LaRuCuB2 (I-4m2) by DFT (r2SCAN) -> heat of formation -0.31 eV/atom
SrTi2Pt2 (I4/mmm), in the unit cell of SrZr2Pt2 by DFT (r2SCAN) -> mean NN distance 2.841 angstrom, average Ti-site bond length (4 nearest neighbors) 2.656 angstrom
LaAl2Si2 (P-3m1), +3% biaxial strain in the (0001) plane, other dimensions held by HISS -> lowest zone-center optical phonon frequency (negative if imaginary) 133.3 cm^-1
ordered Mg0.8Cd0.2Te (R3m) by DFT (PBEsol) -> bulk modulus K 37 GPa
LaSeF (R-3m) by DFT (PBEsol) -> directionally averaged hole effective mass (harmonic mean) 0.701 m0, polycrystalline shear modulus in the Voigt-Reuss-Hill approximation 18.50 GPa, E_VRH 50.35 GPa, elastic stiffness coefficient c11 100.7 GPa, elastic stiffness coefficient c12 41.00 GPa
MgIrZn2 (I-4m2) by r2SCAN+SOC -> volume per atom 14.4 Å^3/atom
CaLaAsSe (R3m) by r2SCAN+D3(BJ) -> lowest zone-center optical phonon frequency (negative if imaginary) 108.1 cm^-1, average high-frequency dielectric constant 8.167, long-wavelength refractive index n_∞ averaged over polarisation directions 2.858
elpasolite Cs2NaScBr6 by hybrid DFT (HSE06) -> calculated minimum direct band gap 4.597 eV
BaO (P63/mmc), at 6 GPa by PBEsol+D3(BJ) -> calculated minimum direct band gap 2.071 eV; vs experimental value: BaO (NaCl type, Fm-3m) at ambient pressure: smallest direct gap = 3.98 eV (single crystal, 2 K, direct gap at X point)
CuScTe2 (I-42d) by hybrid DFT (HSE06) -> calculated energy band gap 1.90 eV
Na2ZrF6 (P-62m) by r2SCAN+D3(BJ)-ATM -> effective mass of electrons 1.91 m0
In2Se2S (Cm) by r2SCAN+rVV10 -> volume per atom 26.1 Å^3/atom